DFT results

Within rev-vdW-DF2, Hf(CH3NCH2)(N(CH3)2)2Cp adsorbed on Si-terminated HfSi(210) (axes b < c < a) is found to have a d(Hf_ads–Si_surf), shortest of 2.73 angstrom, a shortest Hf_ads–Hf_surf distance of 3.74 angstrom, a d(C_ads–Hf_surf), shortest of 2.42 angstrom, a d(H_ads–Hf_surf), shortest of 2.26 angstrom, a d(N_ads–Hf_surf), shortest of 2.27 angstrom and a length of the longest Hf-N bond within the adsorbed species of 2.44 angstrom.